Simulation summary

Task: estimate the r2SCAN result for cubic MnCo [Pm-3m] (+3.6% biaxial strain parallel to (110)).
Answer: magnetization M 2.04 Bohr magnetons per atom